Computed values

Compound; Symmetry; Theory; Remark; ΔEf [eV atom⁻¹]
tetragonal AuCuAl₂Se₄; I4̄; r2SCAN meta-GGA; -; -0.66
rhombohedral RuW₂N₃; R32; DFT (PBEsol); -; -0.06
rhombohedral MgCd₃SeS₃; R3m; MACE-MPA-0 (machine-learned potential); -; -0.82
Li5AgIn2Al4Se12; I-4; DFT (PBEsol); -; -0.91
tetragonal RuAu; P4/nmm; OFR2; doubtful: it includes the strain energy of another functional's geometry; 0.17
Sc2InAlN4; C2/m; BEEF-vdW; -; -1.05
Y10ZnIn; I4/mmm; optB88-vdW; doubtful: it includes the strain energy of another functional's geometry; -0.12
trigonal Sn₃BiSbSe₆; P312; PET-OMAD-S (machine-learned potential); -; -0.33
orthorhombic La₂Ni₂Al; Immm; r2SCAN meta-GGA; -; -0.40
wurtz-stannite AgCd₂GaSe₄; Pmn2₁; HSE06 hybrid DFT; -; -0.67
tetragonal Li₄CuSi; P4/mmm; AM05; -; 0.22
hexagonal Ta₄ZnC₂P; P6̄m2; HSE06 hybrid DFT; -; -0.70